When ordered PtGe₀.₅Si₀.₅ [#26] is calculated with DFT (PBE), the formation energy from the elements is -0.55 eV per atom.